r2SCAN gives La6ON5 (C2/m) (remark: metallic, and in good metals electrons carry most of the heat) a bulk over shear modulus of 1.87, a longitudinal sound speed of 5.70 km/s, a transverse sound speed of 3.18 km/s, a mean sound speed of 3.55 km/s, a Debye temperature of 400 K and a minimum lattice thermal conductivity of 0.97 W/(m K).

r2SCAN gives Ga₂ZnNi (Cmcm, no. 63) (remark: metallic, and in good metals electrons carry most of the heat) a bulk over shear modulus of 2.27, a longitudinal sound speed of 4.63 km/s, a transverse sound speed of 2.44 km/s, a mean sound speed of 2.73 km/s, a Debye temperature of 337 K and a minimum lattice thermal conductivity of 0.91 W/(m K).